| formula | symmetry | theory | result |
|---|---|---|---|
| Mn2PS6 | P-31m | HSE06 hybrid DFT | calculated least direct gap 0.36 eV |
| Na4V2O7 | C2/m | HSE06 hybrid DFT | calculated least direct gap 5.01 eV; calculated band gap with spin-orbit coupling 4.91 eV |
| AgMg2F5 | Cmcm | HSE06 hybrid DFT | calculated least direct gap 4.28 eV; calculated band gap with spin-orbit coupling 4.23 eV |
| tetragonal PtRuSb$_{2}$Zr$_{2}$ | I$\bar{4}$2d | HSE06 hybrid DFT | calculated least direct gap 1.86 eV; calculated band gap with spin-orbit coupling 1.59 eV; calculated least direct gap with spin-orbit coupling 1.76 eV |